Computed values

Pd substituting for Au (next to 6 Au and 6 Cu) in Au7Cu2 (P-31m) (1 in 21) was studied in PBEsol (remark: doubtful), where its average DOS within approximately ±0.4 eV of the Fermi level equals 0.255 states/eV per atom.
Within N12-SX, the (11-20) surface of CsSnSbBr6 (P312) (7.4 Å film) is found to have a conduction band minimum below the vacuum level of 3.0 eV.
Ni_Ir in LiSr3IrO6 (R-3c, #167) (1 in 4) was studied in r2SCAN, where its average DOS within approximately ±0.4 eV of the Fermi level equals 0.227 states/eV per atom, its spin polarization near the Fermi level equals -96.83 %, its total spin magnetic moment of the cell equals 7 Bohr magnetons and its max. atomic spin moment m_s equals 1.138 Bohr magnetons.
Within optB88-vdW, a (110)-oriented NaCaP surface (F-43m, #216) (9.5 Å film) is found to have an IP of 4.0 eV.